First-principles data

With r2SCAN, we obtain for Ti3PdN [I4/mcm] an ε″ (interband, 0.5 eV) of 35, an ε″ (interband, 0.75 eV) of 33, an ε″ (interband, 1 eV) of 36, an ε″ (interband, 1.25 eV) of 31, an ε″ (interband, 1.5 eV) of 26 and an ε″ (interband, 2 eV) of 16.